First-principles data

Q: What does r2SCAN meta-GGA give for CaLaPt8Ga2 (P6/mmm)?
A: The partial DOS of Ca 3d states at E_F per eV and Ca atom is 0.14, the partial DOS of La 5d states at E_F per eV and La atom is 0.34, the partial DOS of La 4f states at E_F per eV and La atom is 0.057, the partial DOS of Pt 5d states at E_F per eV and Pt atom is 0.35, the partial DOS of Ga 4s states at E_F per eV and Ga atom is 0.051 and the partial DOS of Ga 4p states at E_F per eV and Ga atom is 0.33.